Formula	Space group	Case	Method	Result
LaGe	Cmcm	-	r2SCAN	elastic shear modulus 41 GPa; elastic modulus 102 GPa
AuW₂Ti(001) surface	P4/nmm	-	r2SCAN	work function Φ 5.0 eV
Cu2Ti4O9	C2/m	(100) surface, on: cation	r2SCAN+U	cation-site CO adsorption energy -1.46 eV; cation-site H₂O adsorption energy -0.83 eV; relative energy of adsorption ΔEad(CO) − ΔEad(H₂O) at a surface metal or metalloid ion -0.63 eV
MnMg₃O₄	Pm3̄m	-	r2SCAN+U	magnetic moment per atom 0.0 μB per atom